Simulation summary

r2SCAN+SOC run on PbBa2F6 (Immm, #71) finished: atomic volume = 19 Å³ per atom
PET-MAD-S 1.6 (machine-learned potential) run on LiTiZnGa (Pmmm) finished: atomic volume = 15 Å³ per atom
DFT (PBEsol) run on ScZnGa2 (R-3m) finished: atomic volume = 17 Å³ per atom
DFT-LDA run on PdTiSi (F-43m, #216) finished: atomic volume = 16 Å³ per atom
DFT (PBEsol) run on NbZr3O8 (P-43m, #215) finished: atomic volume = 11 Å³ per atom
BLYP run on ZnCu2SiS2Se2 (Fmm2, #42), (001)-plane biaxial strain: -3% finished: atomic volume = 21 Å³ per atom
N12 run on Ag5Pt (Cmmm, #65) finished: atomic volume = 17 Å³ per atom
DFT-LDA run on ZnPbCs2F6 (Fm-3m, #225) finished: atomic volume = 17 Å³ per atom